{"compound": "V8Pd", "space_group": "I4/mmm", "system": "at 1.5 GPa", "method": "DFT (r2SCAN)", "lattice parameter a [angstrom]": 8.866, "lattice constant c [angstrom]": 3.042, "crystallographic density Dx [g/cc]": 7.139, "mean NN distance [angstrom]": 2.540, "minimum first-shell coordination distance d_min of Pd [angstrom]": 2.638, "distance from Pd to its farthest first-shell neighbor [angstrom]": 3.042}
{"compound": "Ga5N4Sb", "space_group": "Imm2", "method": "PET-MAD-S 1.6 (machine-learned potential)", "Hill shear modulus [GPa]": 71.19, "Young's modulus (Voigt–Reuss–Hill average) [GPa]": 179.9, "Poisson's ratio (Hill)": 0.263, "longitudinal acoustic velocity (polycrystalline average) [km/s]": 5.909, "vt (polycrystal) [km/s]": 3.349, "Debye temperature ΘD from the average sound velocity [K]": 462.6}
{"compound": "Pt2Cu2AsPS4", "space_group": "Cm", "method": "hybrid DFT (HSE06)", "mixing enthalpy with respect to Cmc21 PtCuPS2 and Cmc21 PtCuAsS2 [meV atom⁻¹]": 4.586}
{"compound": "Li2GeSe3", "space_group": "Imm2", "system": "+1% biaxial strain in the (001) plane", "method": "DD-RSH-CAM", "computed Eg [eV]": 2.1}